Computed values

Within PBEsol on HSE06 geometries, interstitial Fe (Fe(i)) in monoclinic HfO2 (charge +1, spin 3/2, about Ci symmetry, nucleus: Hf with 7 O at 2.03 to 2.26 Å, 4.68 Å from the atom with the most spin, mean of 2 alike) (remark: hardly checked against measurements for such a metal; the isotropic part lacks core polarization) is found to have an isotropic hyperfine coupling constant of ¹⁷⁷Hf of 1.11 MHz and a ¹⁷⁷Hf dipolar HFC A_dip (A∥ = A_iso + 2A_dip) of 0.18 MHz.